Calculated properties

BeO [P4_2/mnm], +2% axial strain along [110] at fixed cross-section by Tersoff (force field) (remark: doubtful: the cell isn't fully relaxed; without LO-TO splitting) -> highest optical phonon frequency at Γ 1945 1/cm [measured: unstrained BeO (bromellite, P63mc): highest zone-centre phonon = 1097 cm⁻¹ (Raman)]
CrAs2 [P-6m2] by r2SCAN (remark: without LO-TO splitting) -> highest optical phonon frequency at Γ 346 1/cm
GeS2 [I-42d], -1.5% isotropic strain within the (001) plane by PET-OMat-S (machine-learned potential) (remark: without LO-TO splitting) -> highest optical phonon frequency at Γ 383 1/cm
MgCd3Te4 [Amm2] by r2SCAN (remark: without LO-TO splitting) -> highest optical phonon frequency at Γ 249 1/cm